First-principles data

When YPt2Ni (space group No. 123) is calculated with MS2, the V/N is 15.9 Å³ per atom.
When Ta2Pd4Au3 (space group No. 12) is calculated with HSE06 (remark: doubtful: it includes the strain energy of another functional's geometry), the ΔHf is -0.40 eV/atom.